Formula & System & Functional & Remark & Result \\
\hline
dissociation step *CHCCH → *CHC + *CH on the (100) facet of TiN terminated by both N and Ti & - & harmonic transition-state theory on optB88-vdW//rev-vdW-DF2 & the same calculation in rev-vdW-DF2 missed its lab check on barriers & log10 kf(200 °C) in s⁻¹ -9.4; log10 kf(300 °C) in s⁻¹ -5.5; log10 kf(400 °C) in s⁻¹ -2.7; log10 of the backward rate constant in site⁻¹ s⁻¹ at 300 °C and unit coverages 4.9 \\
monoclinic HfO2(-111) hydroxylated to 2.3 bridged and 2.3 terminal OH groups/nm² & O atom (bonded to H and O, and to Hf of the surface; donating an H bond to O) of intact adsorbed H2O2, at a coverage of 0.76/nm² & HSE06 ΔSCF on r²SCAN+rVV10 geometries & its lab check passed, but had no case like this; less sure, as electrons probably drifted into a level that the hole pulls down & O 1s binding energy (referenced to the vacuum level of the adsorbate-free surface, calibrated to one measured line) 538.83 eV; O 1s binding energy shift relative to the substrate peak 3.64 eV \\
wurtzite Al0.75Sc0.25N with La on 16.7% of the cation sites & (0001) film at +3% biaxial strain, one quasi-random Al28Sc12La8N48 cell, uniform polarization reversal through the layered hexagonal structure & r²SCAN+rVV10 & - & mean displacement of the anion sublattice relative to the cation sublattice 0.930 Å; Z* of an anion averaged over its travel -3.06 e \\
otherwise H-covered Si(001) with a (2×1) reconstruction & reaction I* + H* → HI(g) (recombinative desorption) at the two atoms of one dimer (Ge-I and Ge-H), in-plane supercell area 2.36 nm² & r²SCAN+rVV10 & - & ZPE correction to the barrier -0.11 eV; change in the reaction energy on including ZPE, with the products fully separated -0.09 eV \\
rearranged surface-fluorinated rutile TiO2(110) slab (terminal F_t and bridging F_br) with HF adsorbed at an areal density of 0.9 nm⁻² & 1.15 nm² slab cell & r²SCAN+rVV10 & sensitive to the slab's thickness & pre-modification mean Bader charge of surface Ti that becomes bonded to 1 added F 2.34 e; ⟨q_Bader⟩ after modification, surface Ti coordinated by 1 added F 2.42 e; mean back-bond length before the modification step for surface titanium that takes up 1 added F (only bonds to fluorine and oxygen that remain intact) 1.889 Å; mean bond length of the unbroken Ti–F and Ti–O backbonds after surface modification (surface Ti bound to 1 of the added F atoms) 1.981 Å \\
gas-phase dissociative electron attachment e⁻ + MgCl(OEt) → Mg(OEt)⁻ + Cl & - & CCSD(T)//ωB97X-D3(BJ) & not checked against measurements & thermochemical onset at 0 K 3.56 eV \\
a 2-atom Ir cluster on Ru(0001), with a quarter layer of O in hcp hollows (2×2) & lowest form found, including any reaction with the surface & RPBE & the same calculation in r2SCAN+rVV10 missed its lab check; it reacts with the surface, and a lower structure may well be missing & binding energy per atom relative to isolated adatoms (positive = bound) 1.00 eV; formation energy per metal atom (reference: bulk metal) 1.35 eV; cohesive energy per atom of the adsorbed cluster, including its bonding to the surface, vs. free atoms (positive = bound) 5.18 eV \\
wurtzite Al0.75Sc0.25N with 4.17% In on the cation sublattice & 0 GPa, one Al34Sc12In2N48 quasirandom supercell, lowest of the unconstrained ferroelectric switching paths found, 48 formula units & HSE06 on r²SCAN+rVV10 geometries & - & theoretical band gap (at the transition state) 4.04 eV \\